First-principles data

With ωB97M-V//ωB97X-D3(BJ), we obtain for the gas-phase dissociation EtCpH⁺ → C6H7⁺ (SMILES [CH2]C1=CC=CC1) + CH3 (parent molecule: 1-ethylcyclopentadiene) (remark: not checked against measurements) a ΔE_diss(0 K) of 2.09 eV.